First-principles data

Calculations on the NaCl-type TmN (110) surface (outermost layer TmN, subsurface TmN) with r2SCAN meta-GGA yield a surface formation energy of 2.68 J/m2.

Calculations on thallium on the lead site in NaPbB5O9 (No. 14) with r²SCAN with HSE06 band edges yield a number of unpaired electrons in the +1 charge state of 0.00, a number of unpaired electrons in the 0 charge state of 1 and a number of unpaired electrons in the -1 charge state of 0.00.

With r²SCAN+rVV10 with HSE06 band edges, we obtain for fluorine on the selenium site in Cu2MoSe4 (No. 111) (remark: further charges may be stable) a number of unpaired electrons in the +1 charge state of 0.00 and a number of unpaired electrons in the 0 charge state of 1.

With r²SCAN+rVV10, we obtain for Zr2GeAsTe2 (P-4m2) an atomic volume of 23.7 Å³/atom.

With r²SCAN+rVV10 with HSE06 band edges, we obtain for iodine on the selenium site in β-GaSe (No. 194) (in the growth limit that most favours this defect) a defect formation energy at mid-gap of 1.41 eV.

Calculations on a random solid solution of PbxRh1−xSe (x = 0.933) (No. 225) with r²SCAN+rVV10 yield an atomic volume of 28.1 Å³/atom.

With r2SCAN meta-GGA, we obtain for a neutral missing lanthanum atom in LaCrGe3 (No. 194) (La-rich chemical potentials) a ΔEf of 3.01 eV.

Calculations on a random solid solution of SnSe1−xTex (x = 0.9) (No. 62) with r²SCAN+rVV10 yield a formation energy per atom of -0.29 eV/atom.

With HSE06 hybrid DFT, we obtain for lithium on the cadmium site in brannerite-type CdV2O6 (No. 12) an ε(+/−) − Ev of 1.04 eV and an Ec − ε(+/−) of 2.64 eV.

Calculations on the ordered In0.5Al0.5As (11-20) surface (No. 160) (outermost layer InAlAs2, subsurface InAlAs2, from the bulk band edges) with r²SCAN+rVV10 yield an ionization potential (IP) of 5.13 eV.

Calculations on Ca on Y's site in YF3 (P63/m) with DD-RSH-CAM (remark: further charges may be stable) yield an ε(0/−) − Ev of 3.75 eV and an Ec − ε(0/−) of 10.54 eV.

Calculations on the (010) surface of Ba2VO4 (P21/c) (ending in half a plane of Ba2O2 over Ba) with r²SCAN+U (remark: The ionisation energy lies outside the usual range, so it may be wrong) yield a surface formation energy of 0.67 J/m2.

With r²SCAN+rVV10 with HSE06 band edges, we obtain for magnesium on the indium site in Ba2InSbSe5 (No. 36) (in the growth limit that most favours this defect) (remark: By its imaginary polar vibration the perfect crystal would distort at 0 K, and these numbers are for the undistorted form) a defect formation energy at mid-gap of -0.10 eV.

With r2SCAN meta-GGA, we obtain for a random solid solution of Nb2.25Ti0.75Se4 (No. 176) a heat of mixing of 14.6 meV/atom, a solid-solution interaction parameter W of 0.182 eV per shared site, a mass density of 6.04 g/cm^3 and a V/V_Vegard − 1 of 0.2 %.

With HSE06 hybrid DFT, we obtain for a complex of oxygen on the carbon site and a missing silicon atom in 4H-SiC an ε(+/0) − Ev of 1.02 eV, an Ec − ε(+/0) of 2.12 eV, an ε(0/−) − Ev of 1.97 eV, an Ec − ε(0/−) of 1.17 eV, an ε(−/2−) − Ev of 2.33 eV and an Ec − ε(−/2−) of 0.81 eV.

Calculations on a germanium–oxygen divacancy in rutile GeO2 with HSE06 hybrid DFT (remark: v_Ge–v_O(+2) can rearrange into a lower defect; the host may rearrange around v_Ge–v_O(+2); a lower state of v_Ge–v_O(+2) may be missing; v_Ge–v_O can rearrange into a lower defect; v_Ge(0) can rearrange into a lower defect; the host may rearrange around v_Ge(0); v_Ge can rearrange into a lower defect) yield an Eb ((v(Ge)–v(O))²⁺ from v(Ge)⁰ + v(O)²⁺, positive means attraction) of 2.15 eV.

With r2SCAN meta-GGA, we obtain for a neutral missing niobium atom in HfNbO4 (No. 14) (Nb-rich chemical potentials) a ΔEf of 1.01 eV.

Calculations on nitrogen on the sulfur site in YGaS3 (No. 40) (at (0.25, 0.28, 0.23) on the 4b Wyckoff position) with r²SCAN+rVV10 with HSE06 band edges (remark: further charges may be stable) yield an emission FWHM at 300 K for electron capture in charge state 0 of 0.44 eV.

Calculations on the Ag2Al2SeS3 (110) surface (No. 5) (outermost layer Ag, subsurface S, from the bulk band edges) with HSE06 hybrid DFT yield an ionization potential (IP) of 6.53 eV.

With r²SCAN with HSE06 band edges, we obtain for nickel on the platinum site in β-PtO2 (remark: further charges may be stable) an E_ZPL (electron capture, initial charge 0) of 1.03 eV, a lattice reorganization energy λ (e⁻ capture, initial q = 0) of 0.07 eV, a PL peak position for radiative electron capture by the 0 charge state of 0.96 eV and an emission FWHM at 300 K for electron capture in charge state 0 of 0.15 eV.

Calculations on the cubic Laves phase LuFe2 (100) surface (outermost layer a half layer of Fe, subsurface Lu) with r2SCAN meta-GGA yield a half the trace of the surface stress tensor (tensile positive) of 1.4 N/m.

With r²SCAN with HSE06 band edges, we obtain for sulfur on the nitrogen site in Al2(CN2)3 (No. 167) a photoluminescence linewidth at 300 K for recombination of a valence-band hole with the defect in charge state -1 of 0.73 eV.

Calculations on the FeSeS (101) surface (No. 31) (outermost layer Se, subsurface Fe and, on the other side, outermost layer S, subsurface Fe) with r2SCAN meta-GGA yield a mean E_surf of 0.85 J/m2, a surface LUMO depth below the bulk conduction band minimum of 0.19 eV and an isotropic part of the mean tensile surface stress of 0.4 N/m.

Calculations on the OsAl (100) surface (No. 221) (outermost layer a half layer of Al, subsurface Os) with r2SCAN meta-GGA yield a work function of 4.10 eV.